Task: estimate the WC result for a V_{Cu}[0] center in tetragonal W-Mo-Cu-Al compound WMoCuAl5 (P4/mmm, #123) (32-atom cell).
Answer: density of states N(E) averaged over approximately E$_F$ ± 0.4 eV 0.211 states/eV per atom